Q: What does r2SCAN+rVV10 give for thiophene adsorbed on a-SiO₂ (4.1 OH/nm²) (1.45 nm² supercell) (remark: not checked against measurements; one patch of a glass that a learned potential made; the reference surface relaxed to a lower form; the slab has a lower form)?
A: The molecular adsorption energy (negative if bound) is -0.69 eV.

Task: estimate the r2SCAN+rVV10 result for tricarbonyl(trimethylenemethane)ruthenium adsorbed on a full inhibitor layer of butanethiol (bound by BuSH → C4H9S* + ½ H2; 6.1 per nm²) on bare Cu(111) (1.48 nm² cell) (remark: not checked against measurements).
Answer: molecular adsorption energy (negative if bound) -0.31 eV

Q: What does rev-vdW-DF2//r2SCAN+rVV10 give for HfCl4 adsorbed on a full inhibitor layer of trichloro(propyl)silane (bound by Si(nPr)Cl3 → SiC3H7* + 3 Cl*; 1.3 per nm²), less one molecule per cell, on bare W(110) (1.48 nm² cell) (remark: not checked against measurements)?
A: The molecular adsorption energy (negative if bound) is -2.73 eV.

Q: What does r2SCAN+rVV10 give for MoOCl4 adsorbed on a full inhibitor layer of acetic acid (bound by AcOH + OH* → C2H3O2* + H2O; 5.4 per nm²), less one molecule per cell, on a-Al₂O₃ (7.2 OH/nm²) (1.11 nm² supercell) (remark: not checked against measurements; includes a rearrangement of the surface; one patch of a glass that a learned potential made; the reference layer relaxed to a lower form; the slab has a lower form)?
A: The molecular adsorption energy (negative if bound) is -0.90 eV.